Computed values

Within r2SCAN meta-GGA, Rb₂C₃O₃N₃H (#63) is found to have a N 2p orbital occupancy per atom of 3.9, a centroid of the occupied N 2p PDOS (E_VBM = 0) of -3.68 eV, a H 1s orbital occupancy per atom of 0.5 and a centroid of the occupied H 1s PDOS (E_VBM = 0) of -8.03 eV.

Mn₃Fe₂Ge₃ (#193) was studied in r2SCAN meta-GGA, where its Ge 4p orbital occupancy per atom equals 3.3 and its barycentre of the filled part of the Ge 4p band referenced to the Fermi energy equals -4.44 eV.

Within r2SCAN meta-GGA, Sc4SbAs2Se (P2/m) is found to have an As 4s orbital occupancy per atom of 1.6, a barycentre of the filled part of the As 4s band referenced to the Fermi energy of -11.45 eV, an As 4p orbital occupancy per atom of 4.1, a barycentre of the filled part of the As 4p band referenced to the Fermi energy of -3.33 eV, a Se 4p orbital occupancy per atom of 4.8 and a barycentre of the filled part of the Se 4p band referenced to the Fermi energy of -4.55 eV.

Within r2SCAN meta-GGA, HfPtSi₂ (#63) is found to have a Hf 5d orbital occupancy per atom of 3.2, a barycentre of the filled part of the Hf 5d band referenced to the Fermi energy of -3.03 eV, a Pt 5d orbital occupancy per atom of 8.9, a barycentre of the filled part of the Pt 5d band referenced to the Fermi energy of -5.33 eV, a Si 3p orbital occupancy per atom of 2.9 and a barycentre of the filled part of the Si 3p band referenced to the Fermi energy of -5.15 eV.

Within r2SCAN meta-GGA, LaSiF₇ (#11) is found to have a F 2p orbital occupancy per atom of 5.6 and a centroid of the occupied F 2p PDOS (E_VBM = 0) of -1.81 eV.

Ni3PtGe4 (Pm) was studied in r2SCAN meta-GGA, where its Ge 4p orbital occupancy per atom equals 2.8 and its barycentre of the filled part of the Ge 4p band referenced to the Fermi energy equals -4.29 eV.

Within r2SCAN+U, CaMg₁₄NiO₁₆ (#47) is found to have a Ni 3d orbital occupancy per atom of 8.2, a centroid of the occupied Ni 3d PDOS (E_VBM = 0) of -2.51 eV, an O 2p orbital occupancy per atom of 5.5 and a centroid of the occupied O 2p PDOS (E_VBM = 0) of -2.49 eV.

Mn23C6 (Fm-3m) was studied in r2SCAN meta-GGA, where its Mn 3d orbital occupancy per atom equals 5.7, its barycentre of the filled part of the Mn 3d band referenced to the Fermi energy equals -2.76 eV, its C 2p orbital occupancy per atom equals 3.5 and its barycentre of the filled part of the C 2p band referenced to the Fermi energy equals -5.39 eV.

Y₆Au₂N (#14) was studied in r2SCAN meta-GGA, where its Y 4d orbital occupancy per atom equals 2.0, its barycentre of the filled part of the Y 4d band referenced to the Fermi energy equals -1.66 eV, its Au 5d orbital occupancy per atom equals 9.5, its barycentre of the filled part of the Au 5d band referenced to the Fermi energy equals -4.97 eV, its N 2p orbital occupancy per atom equals 4.2 and its barycentre of the filled part of the N 2p band referenced to the Fermi energy equals -3.84 eV.

Within r2SCAN meta-GGA, Lu₆WO₁₂ (#148) is found to have a Lu 5d orbital occupancy per atom of 1.2, a centroid of the occupied Lu 5d PDOS (E_VBM = 0) of -2.83 eV, a Lu 4f orbital occupancy per atom of 14, a centroid of the occupied Lu 4f PDOS (E_VBM = 0) of -1.74 eV, a W 5d orbital occupancy per atom of 3.0 and a centroid of the occupied W 5d PDOS (E_VBM = 0) of -4.85 eV.

Within r2SCAN meta-GGA, La₈Rh₅Au (#82) is found to have an Au 5d orbital occupancy per atom of 9.5 and a barycentre of the filled part of the Au 5d band referenced to the Fermi energy of -5.30 eV.

MoNi₂Pt₅ (#55) was studied in r2SCAN meta-GGA, where its Mo 4d orbital occupancy per atom equals 5.1, its barycentre of the filled part of the Mo 4d band referenced to the Fermi energy equals -3.65 eV, its Ni 3d orbital occupancy per atom equals 8.8, its barycentre of the filled part of the Ni 3d band referenced to the Fermi energy equals -1.83 eV, its Pt 5d orbital occupancy per atom equals 8.9 and its barycentre of the filled part of the Pt 5d band referenced to the Fermi energy equals -3.86 eV.

Within r2SCAN+rVV10, CsCdHSe₂ (#67) is found to have a Se 4p orbital occupancy per atom of 5.0 and a centroid of the occupied Se 4p PDOS (E_VBM = 0) of -1.64 eV.

SrGa3Al9O19 (P63/mmc) was studied in r2SCAN meta-GGA, where its O 2p orbital occupancy per atom equals 5.1 and its centroid of the occupied O 2p PDOS (E_VBM = 0) equals -2.98 eV.

YNi9Zn2 (R-3m) was studied in r2SCAN meta-GGA, where its Y 4d orbital occupancy per atom equals 2.4, its barycentre of the filled part of the Y 4d band referenced to the Fermi energy equals -2.97 eV, its Ni 3d orbital occupancy per atom equals 8.9, its barycentre of the filled part of the Ni 3d band referenced to the Fermi energy equals -2.02 eV, its Zn 3d orbital occupancy per atom equals 10 and its barycentre of the filled part of the Zn 3d band referenced to the Fermi energy equals -7.25 eV.

Tl₅I₄Cl (#79) was studied in r2SCAN+rVV10, where its Tl 6s orbital occupancy per atom equals 2.0, its centroid of the occupied Tl 6s PDOS (E_VBM = 0) equals -4.11 eV, its Tl 6p orbital occupancy per atom equals 0.9, its I 5p orbital occupancy per atom equals 5.2, its centroid of the occupied I 5p PDOS (E_VBM = 0) equals -1.61 eV and its Cl 3p orbital occupancy per atom equals 5.4.

Ag₂RhGa (#123) was studied in r2SCAN meta-GGA, where its Ga 4p orbital occupancy per atom equals 2.2 and its barycentre of the filled part of the Ga 4p band referenced to the Fermi energy equals -3.91 eV.

Within r2SCAN meta-GGA, Ba₂Ag₄ZnIn₃ (#115) is found to have an In 5s orbital occupancy per atom of 1.6, a barycentre of the filled part of the In 5s band referenced to the Fermi energy of -5.43 eV, an In 5p orbital occupancy per atom of 2.7 and a barycentre of the filled part of the In 5p band referenced to the Fermi energy of -1.98 eV.

Within r2SCAN meta-GGA, silicon (#11) is found to have a Si 3p orbital occupancy per atom of 2.8 and a centroid of the occupied Si 3p PDOS (E_VBM = 0) of -3.50 eV.

Within r2SCAN meta-GGA, YZr₃Rh₄ (#166) is found to have an Y 4d orbital occupancy per atom of 2.0, a barycentre of the filled part of the Y 4d band referenced to the Fermi energy of -2.07 eV, a Zr 4d orbital occupancy per atom of 2.9, a barycentre of the filled part of the Zr 4d band referenced to the Fermi energy of -2.87 eV, a Rh 4d orbital occupancy per atom of 8.3 and a barycentre of the filled part of the Rh 4d band referenced to the Fermi energy of -2.91 eV.

Zr2PtAu (P21/m) was studied in r2SCAN meta-GGA, where its Zr 4d orbital occupancy per atom equals 3.0, its barycentre of the filled part of the Zr 4d band referenced to the Fermi energy equals -2.67 eV, its Pt 5d orbital occupancy per atom equals 8.8, its barycentre of the filled part of the Pt 5d band referenced to the Fermi energy equals -4.18 eV, its Au 5d orbital occupancy per atom equals 9.4 and its barycentre of the filled part of the Au 5d band referenced to the Fermi energy equals -5.75 eV.

Mn4AuGaN2 (P-6m2) was studied in r2SCAN meta-GGA, where its Mn 3d orbital occupancy per atom equals 5.4, its barycentre of the filled part of the Mn 3d band referenced to the Fermi energy equals -3.41 eV, its Au 5d orbital occupancy per atom equals 9.7, its barycentre of the filled part of the Au 5d band referenced to the Fermi energy equals -4.90 eV, its Ga 4s orbital occupancy per atom equals 1.3 and its barycentre of the filled part of the Ga 4s band referenced to the Fermi energy equals -6.57 eV.

Within r2SCAN+rVV10, C₁₄H₂₀BN (#11) is found to have a C 2p orbital occupancy per atom of 3.0, a centroid of the occupied C 2p PDOS (E_VBM = 0) of -4.47 eV, a H 1s orbital occupancy per atom of 0.8, a centroid of the occupied H 1s PDOS (E_VBM = 0) of -5.15 eV, a B 2p orbital occupancy per atom of 1.9 and a centroid of the occupied B 2p PDOS (E_VBM = 0) of -3.27 eV.

CaPd₂SiAs (#107) was studied in r2SCAN meta-GGA, where its As 4p orbital occupancy per atom equals 4.0 and its barycentre of the filled part of the As 4p band referenced to the Fermi energy equals -3.70 eV.